crystal  system  theory  remark  average cation–anion–cation bond angle between linked octahedra [deg]  maximum angular distortion of the unit cell from 90° [deg]
(Nd, Al) co-substituted perovskite CaTiO₃ (3 Nd on Ca sites and 3 Al on Ti sites per 8 formula units)  single SQS, zero stress, space group P1, pseudocubic axes with a ≤ b ≤ c  r2SCAN+rVV10  not checked against measurements; the perovskite cell's tilts and polarity may come from its cation order  158.3  0.2
(Na, F) co-substituted perovskite CaTiO₃ (1 Na on Ca sites and 1 F on O sites per 8 formula units)  most stable configuration found, stress-free, Pm symmetry, pseudocubic setting (a ≤ b ≤ c)  r2SCAN+rVV10  not checked against measurements; the perovskite cell's tilts and polarity may come from its cation order  154.1  0.9
CaTiO₃ perovskite, Ca site shared with 1 Bi and 1 K per 8 formula units  most stable configuration found, stress-free, Pm symmetry, pseudocubic setting (a ≤ b ≤ c)  LDA  not checked against measurements; the perovskite cell's tilts and polarity may come from its cation order; functionals give different space groups  155.7  0.1